Relaxed structures from a DFT study of a Ga dangling bond (backed by three N) near the interface of Si3N4 on GaN(1-100)

They can include metastable forms and reference structures, such as a clean host or a free molecule. Learned potentials proposed many of the starting structures, and made any amorphous part.

A periodic cell (Ga160H35N300Si100, charge -1), relaxed in HSE06:
595
Lattice="12.7344 10.3688 0 -12.7344 10.3688 0 -0.7444 -0.0573 24.4299" pbc="T T T"
Ga -1.794 2.441 0.525
N 4.559 4.469 0.527
Ga -8.05 12.79 0.452
Ga -1.794 12.809 0.525
Ga 4.687 12.791 0.455
Ga -4.949 12.963 0.451
Ga 7.787 12.964 0.452
N 4.56 14.84 0.53
N -11.308 9.611 0.614
N 1.43 9.608 0.617
Ga 1.466 2.529 0.657
N -5.042 4.61 0.701
N 1.295 4.577 0.694
N -1.889 9.692 0.689
N 10.845 9.694 0.687
Ga 1.467 12.896 0.66
N 1.294 14.946 0.699
N -5.043 14.978 0.7
N -1.905 4.459 0.75
N -1.906 14.829 0.751
Ga -1.898 7.727 0.931
Ga 1.28 7.687 0.912
Ga -8.182 7.751 0.931
Ga 4.553 7.751 0.93
N -8.002 9.691 0.853
N 4.736 9.691 0.855
Ga -1.899 18.097 0.928
Ga 1.279 18.057 0.91
Ga -5.02 7.713 0.963
Ga 7.713 7.713 0.963
N -4.966 9.652 0.978
N 7.769 9.652 0.98
Ga -0.192 10.336 1.518
Ga 12.541 10.337 1.519
N -3.396 12.32 1.54
N 9.339 12.32 1.542
N -0.192 1.922 1.554
Ga 2.953 5.136 1.577
Ga -9.705 10.34 1.636
Ga 3.032 10.34 1.638
N -9.641 12.3 1.598
N -0.191 12.29 1.553
N 3.096 12.301 1.6
N -6.482 12.36 1.577
N 6.256 12.361 1.581
Ga 2.954 15.505 1.58
Ga -3.454 5.139 1.74
Ga -0.29 5.145 1.692
Ga 6.103 5.129 1.685
Ga -3.379 10.381 1.733
Ga 9.356 10.381 1.734
Ga -3.456 15.508 1.739
Ga -0.292 15.515 1.694
Ga 6.105 15.497 1.688
N -6.632 7.065 1.838
N -0.318 7.103 1.848
N 2.915 7.086 1.754
N 6.103 7.065 1.838
Ga -6.515 10.423 1.79
Ga 6.222 10.423 1.795
N -0.319 17.474 1.847
N 2.913 17.456 1.754
N -3.451 7.078 1.878
N -3.451 17.447 1.877
Ga -0.214 2.542 3.436
Ga 3.02 2.561 3.446
N 2.969 4.515 3.441
N -0.207 9.72 3.419
Ga -3.396 12.926 3.444
Ga -0.213 12.91 3.435
Ga 3.023 12.929 3.448
Ga 9.339 12.926 3.446
N 2.97 14.884 3.442
N -0.21 20.089 3.42
N -3.429 4.497 3.548
N -0.243 4.494 3.511
N -9.761 9.7 3.47
N -3.38 9.716 3.548
N 2.978 9.701 3.472
Ga -6.556 12.941 3.455
Ga 6.182 12.941 3.459
N -6.608 14.881 3.509
N -3.43 14.867 3.547
N -0.243 14.863 3.512
N 6.128 14.88 3.511
Ga 2.938 7.736 3.572
Ga -6.607 7.751 3.621
Ga -3.423 7.752 3.649
Ga -0.256 7.76 3.621
Ga 6.128 7.752 3.622
Ga 9.311 7.753 3.648
N -6.573 9.715 3.581
N 6.168 9.716 3.587
N 9.356 9.716 3.551
Ga -0.257 18.13 3.62
Ga 2.937 18.104 3.572
N -1.798 1.928 4.393
N 1.398 1.933 4.369
Ga 1.37 5.141 4.407
Ga 4.534 5.155 4.433
Ga -11.36 10.348 4.383
Ga -8.186 10.349 4.44
Ga -1.772 10.347 4.421
Ga 1.377 10.348 4.382
Ga 4.553 10.35 4.444
Ga 10.962 10.348 4.426
N -8.146 12.301 4.409
N -4.976 12.304 4.407
N -1.799 12.297 4.388
N 1.399 12.302 4.367
N 4.592 12.302 4.412
N 7.762 12.303 4.414
Ga 1.37 15.508 4.407
Ga 4.535 15.523 4.435
Ga -1.824 5.142 4.465
Ga -5.017 5.154 4.466
N -8.212 7.109 4.495
N -5.023 7.105 4.527
N -1.832 7.099 4.532
N 1.353 7.1 4.481
N 4.524 7.109 4.496
N 7.712 7.106 4.529
Ga -4.976 10.355 4.465
Ga 7.763 10.354 4.474
Ga -5.019 15.523 4.464
Ga -1.825 15.511 4.463
N -1.832 17.468 4.533
N 1.351 17.468 4.482
Ga 1.383 2.559 6.239
N -11.363 9.7 6.227
N 1.376 9.702 6.224
Ga 1.386 12.926 6.238
Ga -1.8 2.553 6.263
N -5.011 4.513 6.294
N -1.823 4.503 6.297
N 1.379 4.511 6.255
N 4.549 4.522 6.272
Ga -5.015 7.748 6.345
Ga -1.829 7.739 6.348
Ga 1.362 7.741 6.308
Ga 7.72 7.748 6.346
Ga -8.196 7.751 6.323
Ga 4.538 7.753 6.323
N -8.198 9.708 6.265
N -4.992 9.704 6.272
N -1.784 9.699 6.256
N 4.545 9.71 6.269
N 7.753 9.704 6.287
N 10.951 9.697 6.263
Ga -8.166 12.939 6.263
Ga -4.988 12.936 6.268
Ga -1.8 12.921 6.258
Ga 4.571 12.938 6.267
Ga 7.75 12.935 6.276
N -5.014 14.884 6.291
N -1.823 14.873 6.295
N 1.38 14.88 6.255
N 4.551 14.89 6.274
Ga -1.828 18.107 6.347
Ga 1.362 18.108 6.307
N -0.198 1.916 7.19
Ga -3.421 5.141 7.233
Ga -0.216 5.135 7.202
Ga 2.962 5.155 7.21
Ga 6.135 5.16 7.226
N -6.61 7.112 7.246
N -3.43 7.093 7.244
N -0.225 7.091 7.219
N 2.95 7.108 7.224
N 6.125 7.114 7.247
Ga -9.789 10.345 7.18
Ga -3.389 10.338 7.159
Ga -0.194 10.329 7.19
Ga 2.949 10.346 7.182
Ga 9.354 10.336 7.18
Ga -6.593 10.353 7.16
Ga 6.147 10.353 7.171
N -9.764 12.302 7.185
N -6.582 12.31 7.204
N -3.392 12.294 7.186
N -0.199 12.286 7.183
N 2.972 12.303 7.186
N 6.156 12.309 7.212
N 9.346 12.29 7.198
Ga -3.422 15.508 7.229
Ga -0.216 15.5 7.2
Ga 2.963 15.518 7.211
Ga 6.137 15.526 7.228
N -3.428 17.463 7.247
N -0.226 17.458 7.221
N 2.947 17.474 7.224
Ga -0.196 20.699 7.193
N -0.21 4.484 9.034
N -9.785 9.707 9.009
N -6.6 9.722 8.965
N -3.412 9.681 8.954
N -0.185 9.678 9.017
N 2.959 9.712 9.005
N 6.152 9.723 8.979
N 9.347 9.677 8.988
Ga -3.39 12.917 9.049
Ga 2.975 12.942 9.044
Ga -9.759 12.952 9.038
N -0.211 14.849 9.032
Ga -0.244 18.085 9.05
N -0.185 20.044 9.027
Ga -0.193 2.535 9.056
Ga -3.387 2.551 9.059
N -3.44 4.497 9.069
N 2.981 4.53 9.053
Ga -9.787 7.748 9.051
Ga -3.449 7.728 9.082
Ga -0.244 7.723 9.052
Ga -6.604 7.766 9.082
Ga 2.947 7.758 9.054
Ga 6.128 7.767 9.083
Ga -0.192 12.894 9.052
Ga -6.577 12.959 9.065
Ga 6.161 12.957 9.074
N -6.593 14.903 9.061
N -3.443 14.867 9.064
N 2.981 14.894 9.055
N 6.144 14.901 9.064
Ga -3.448 18.089 9.083
N -1.847 7.043 9.934
N 1.352 7.091 9.948
Ga -4.991 10.347 9.858
Ga -1.814 10.288 9.889
Ga 7.756 10.347 9.879
Ga 10.937 10.288 9.92
Ga -8.177 10.397 9.87
Ga 4.56 10.393 9.879
N -1.844 17.405 9.943
N -1.785 1.876 9.979
N 1.415 1.907 9.999
Ga -1.821 5.098 9.961
Ga 1.375 5.137 9.972
Ga -5.024 5.155 10.049
Ga 4.572 5.176 10.019
N -8.204 7.121 9.985
N -5.042 7.106 10.043
N 4.532 7.128 9.989
N 7.694 7.102 10.038
Ga -11.343 10.32 9.999
Ga 1.388 10.309 10.017
N -1.79 12.244 9.959
N -4.979 12.312 9.988
N 1.412 12.268 9.993
N 7.762 12.311 10.001
N -8.185 12.358 10.006
N 4.553 12.355 10.012
Ga -1.823 15.446 9.959
Ga -5.026 15.519 10.046
Ga 1.374 15.482 9.975
Ga 4.573 15.536 10.02
N 1.349 17.449 9.951
N -1.872 9.586 11.63
N -5.024 9.685 11.619
N 7.767 9.679 11.643
N -8.142 9.774 11.64
N 4.627 9.775 11.65
N 10.954 9.578 11.697
Ga -1.751 2.479 11.839
Ga 1.451 2.541 11.845
N -1.823 4.415 11.767
N 1.405 4.478 11.792
Ga -1.899 7.662 11.766
Ga -8.255 7.817 11.787
Ga 1.293 7.751 11.762
Ga 4.481 7.822 11.798
N 1.459 9.685 11.845
Ga -1.744 12.773 11.837
N -1.832 14.736 11.755
N 1.4 14.8 11.791
Ga -1.899 18.002 11.767
Ga 1.289 18.092 11.756
N -5.075 4.548 11.909
N 4.609 4.617 11.882
Ga -5.077 7.765 11.912
Ga 7.657 7.755 11.898
N -11.313 9.684 11.86
Ga 1.434 12.833 11.858
Ga -8.177 13.041 11.873
Ga -4.941 12.957 11.854
Ga 4.559 13.025 11.883
Ga 7.801 12.965 11.867
N -5.075 14.91 11.907
N 4.606 14.976 11.885
Ga -6.533 10.414 12.543
Ga 6.229 10.409 12.55
N -0.299 7.001 12.645
Ga -3.412 10.146 12.581
Ga 9.366 10.144 12.624
N -6.57 12.336 12.642
N -0.303 17.303 12.632
Ga -0.226 5.042 12.74
N 2.856 7.103 12.719
N 6.177 12.331 12.651
Ga -0.239 15.292 12.715
N 2.848 17.451 12.702
N -0.095 1.862 12.766
Ga -3.398 4.975 12.792
Ga 2.941 5.175 12.77
N -3.463 6.946 12.788
Ga -12.965 10.255 12.763
Ga -9.612 10.329 12.766
Ga 3.12 10.305 12.765
N -3.37 12.102 12.782
N -0.109 12.142 12.779
N 9.388 12.105 12.792
Ga -3.396 15.306 12.788
Ga 2.935 15.512 12.762
N -3.461 17.296 12.766
N -6.742 7.37 12.939
N 6.013 7.36 12.936
Ga -0.327 10.037 12.948
Ga -6.617 5.298 13.042
Ga 6.123 5.296 13.041
N -9.704 12.293 12.981
N 3.036 12.28 12.991
H -6.576 12.513 13.646
H 6.169 12.507 13.656
N 3.88 9.149 14.143
N -8.904 9.153 14.132
Si -10.068 7.964 14.223
N -3.837 9.207 14.152
N 8.985 9.189 14.209
H -0.765 20.258 14.157
Si -0.368 7.783 14.255
Si 2.696 7.981 14.254
Si -0.297 17.76 14.296
N -3.439 3.885 14.368
N -0.284 4.08 14.354
N 3.186 4.341 14.412
Si 5.479 8.54 14.356
Si -7.289 8.552 14.352
N -6.398 9.984 14.379
N 6.397 9.957 14.372
N -3.423 14.235 14.377
N -0.316 14.377 14.362
N 3.164 14.705 14.418
Si -3.451 17.897 14.442
Si -3.147 2.2 14.509
Si -0.101 2.421 14.468
Si -3.463 7.579 14.468
Si -3.155 12.54 14.502
Si -0.109 12.709 14.457
Si -9.817 13.033 14.648
N 1.051 18.797 14.608
N 1.15 8.556 14.694
Si 2.907 13.02 14.654
N -6.708 15.359 14.992
N 6.008 15.365 14.992
N -1.849 17.852 14.962
N -1.561 1.805 15.126
N -1.9 7.67 15.07
N -1.574 12.087 15.109
Si -4.878 10.048 15.171
Si 7.898 10.034 15.185
N 0.187 6.43 15.34
N 1.406 2.162 15.399
N 1.4 12.507 15.408
N 0.294 16.634 15.422
H -1.546 0.88 15.537
Si 4.484 4.419 15.528
N -4.325 6.319 15.488
H -1.577 11.16 15.518
Si 4.468 14.788 15.528
N -4.308 16.678 15.492
N -4.161 11.595 15.625
N 8.598 11.594 15.626
N 2.87 7.084 15.689
N 2.874 17.514 15.693
Si -3.561 4.692 15.849
Si -0.363 4.938 15.806
N -7.162 7.577 15.755
N 5.584 7.567 15.761
N -8.46 13.02 15.81
N 4.266 13.022 15.816
H -1.777 7.09 15.884
Si -3.55 15.041 15.857
Si -0.359 15.171 15.852
H -1.793 17.615 15.944
Si -5.981 6.303 16.027
Si 6.763 6.296 16.035
Si 1.259 7.454 16.071
Si 1.27 17.805 16.091
N -1.964 4.894 16.492
N -5.033 9.044 16.531
N 7.711 9.039 16.547
H -5.406 13.888 16.469
H 7.328 13.89 16.461
N -1.955 15.214 16.52
Si -8.54 7.116 16.692
Si 4.191 7.104 16.686
H -5.999 8.764 16.663
H 6.739 8.774 16.67
N -4.478 3.558 16.878
N -10.508 10.486 16.9
N 2.239 10.486 16.918
N -4.478 13.923 16.887
N 4.284 5.364 16.993
N 4.26 15.743 16.989
Si 1.62 1.765 17.131
H 1.577 4.932 17.101
Si 1.619 12.123 17.147
H 1.576 15.236 17.128
N 0.627 4.592 17.21
N 0.638 14.87 17.245
Si -4.083 12.244 17.291
Si 8.656 12.251 17.288
Si -8.314 12.615 17.474
Si 4.416 12.614 17.479
N 0.811 8.015 17.579
H -2.823 9.782 17.596
H 9.912 9.78 17.606
N 0.786 18.397 17.561
N -6.133 6.262 17.895
N 6.623 6.254 17.902
Si -4.203 9.464 17.938
Si -11.697 9.725 17.851
Si 1.049 9.712 17.859
N -0.679 9.947 17.946
N -0.687 20.33 17.943
Si 8.533 9.469 17.955
N -7.959 10.977 18.038
N 4.783 10.978 18.04
Si -1.874 5.353 18.11
N -8.895 8.103 18.078
N 3.85 8.099 18.073
Si -9.307 9.848 18.101
Si 3.435 9.845 18.107
N -9.892 12.902 18.136
N 2.844 12.897 18.149
Si -1.865 15.707 18.127
N 0.237 2.029 18.245
N -7.109 13.656 18.242
N 5.617 13.664 18.242
N -2.634 2.12 18.275
Si 5.385 5.09 18.256
N -1.824 7.036 18.331
N -5.001 11.032 18.297
N 7.739 11.039 18.3
N 0.238 12.367 18.278
N -2.636 12.477 18.278
Si 5.368 15.463 18.252
N -1.825 17.402 18.311
Si -0.644 8.211 18.46
Si -0.657 18.591 18.465
Si -1.227 1.068 18.698
Si 0.371 3.738 18.684
Si -1.23 11.413 18.706
Si 0.369 14.063 18.731
H 2.35 6.187 18.853
H 2.331 16.563 18.855
N -3.403 5.135 18.968
N -4.279 8.075 18.955
N 8.462 8.077 18.968
Si -6.526 10.647 19.024
Si 6.212 10.651 19.025
N -3.395 15.499 18.976
N -1.161 4.225 19.22
N -10.648 9.849 19.236
N 2.098 9.845 19.247
N -1.161 14.582 19.246
Si -5.881 7.511 19.269
Si 6.859 7.509 19.272
Si -2.773 3.527 19.399
Si -3.198 6.842 19.389
Si 3.428 7.002 19.404
N -6.698 9.008 19.4
N 6.046 9.011 19.401
Si -2.775 13.882 19.406
Si -3.197 17.206 19.39
Si 3.417 17.37 19.407
N 4.776 5.858 19.711
N 4.76 16.226 19.709
Si 2.747 2.9 19.852
N 1.562 4.187 19.902
H -5.231 4.354 19.892
Si -6.945 13.139 19.907
Si 5.791 13.144 19.908
Si 2.755 13.26 19.865
N 1.566 14.544 19.923
H -5.232 14.719 19.896
N -0.146 8.371 20.076
H -7.398 8.934 20.132
H 5.348 8.937 20.135
N -0.15 18.746 20.074
N -1.682 10.832 20.363
N 11.055 10.842 20.355
Si -11.255 8.929 20.516
Si 1.482 8.92 20.517
N -6.718 11.545 20.51
N 6.021 11.55 20.511
N -8.429 13.641 20.498
N 4.31 13.641 20.508
N -5.783 14.211 20.59
N 6.952 14.218 20.588
N -9.921 7.83 20.809
N 2.82 7.824 20.809
N -3.288 2.838 20.924
H -0.66 3.344 20.927
N -3.291 13.196 20.93
N -2.779 6.882 21.015
N -5.859 7.232 21
N 6.882 7.233 21.003
N -10.634 12.194 20.993
N 2.1 12.187 21
H -0.67 13.715 20.951
N -2.761 17.254 21.01
Si 4.778 4.801 21.11
Si 4.779 15.174 21.113
H -2.067 6.178 21.221
Si -0.861 9.507 21.164
H -2.055 16.546 21.223
Si -0.863 19.887 21.16
H -5.73 6.275 21.288
H 6.958 6.272 21.294
H 2.727 11.477 21.344
H -9.978 11.523 21.364
Si -2.119 1.717 21.55
Si 1.746 4.987 21.458
Si 1.748 15.348 21.47
N -0.646 2.549 21.556
Si -2.12 12.076 21.555
N -0.647 12.91 21.567
N -12.042 9.78 21.806
N 0.694 9.772 21.811
N 3.348 5.22 21.876
Si -4.715 13.603 21.877
Si 8.022 13.608 21.874
N 3.349 15.593 21.88
Si 0.947 2.327 22.146
Si 0.949 12.69 22.154
Si -6.85 11.381 22.297
Si 5.888 11.384 22.299
N 1.161 6.39 22.361
Si -2.961 7.827 22.388
Si -5.801 8.268 22.44
Si 6.937 8.269 22.442
N 1.159 16.754 22.364
Si -2.957 18.198 22.384
H -1.169 3.918 22.456
Si 2.623 7.445 22.498
N -1.765 9.059 22.524
H -1.169 14.277 22.472
Si 2.619 17.812 22.499
N -1.764 19.434 22.519
N -4.226 9.033 22.65
N 8.512 9.033 22.647
N 1.211 3.923 22.655
N -6.995 9.59 22.671
N 5.744 9.593 22.673
N 1.213 14.285 22.667
N -7.158 15.22 22.684
N 5.577 15.221 22.687
N -4.288 4.604 22.859
N -1.283 4.855 22.864
N -5.622 12.475 22.908
N 7.117 12.479 22.907
N -4.288 14.97 22.859
N -1.283 15.219 22.868
N -10.05 9.18 23.104
N 2.691 9.181 23.104
N -2.604 11.689 23.194
N 10.133 11.693 23.189
N -8.307 11.623 23.303
N 4.434 11.625 23.308
Si 0.33 5.198 23.426
Si 4.07 5.293 23.43
Si -2.904 10.02 23.383
Si 9.83 10.024 23.38
Si -11.52 10.08 23.38
Si 1.217 10.076 23.383
Si 0.329 15.563 23.432
Si 4.072 15.665 23.434
Si -5.743 5.334 23.524
Si -8.553 9.921 23.53
Si 4.186 9.924 23.532
Si -5.743 15.702 23.522
N 1.018 1.391 23.557
Si -2.784 5.16 23.58
N -5.843 7.031 23.646
N 6.892 7.031 23.646
N 1.019 11.754 23.563
Si -2.785 15.528 23.58
N -2.849 6.822 23.735
N -8.993 6.927 23.682
N 3.742 6.924 23.681
N -2.847 17.192 23.731
H 0.009 6.816 24.084
H 0.007 17.185 24.085
H -5.77 9.848 24.423
H 6.963 9.849 24.425
